formula  case  functional  remark  +2/+1 trap level above the valence band edge of amorphous InGaZn$_{4}$O$_{7}$ [eV]  CTL (+2/+1) depth below the a-InGaZn$_{4}$O$_{7}$ CBM [eV]  +2/+1 trap level above the valence band edge of amorphous HfO$_{2}$ [eV]  CTL (+2/+1) depth below the a-HfO$_{2}$ CBM [eV]
interstitial O near the interface of amorphous HfO2 on amorphous InGaZn4O7  0.1 Å into the amorphous HfO2 from interface 2, bonded to 1 O at charge +2, bonded to 2 Hf + 1 In at charge -2  HSE06  one site in one model; the glass itself may hold the carrier; this method missed its lab check  0.95  1.53  0.96  4.59